* Ba₂SrMoO₆ [C2/m, No. 12]: r2SCAN electronic permittivity 4.36, ionic permittivity 24.6, refractive index 2.09, birefringence 0.006, reflectance below the gap 0.124, electronic polarisability 19.9 Å³ per formula unit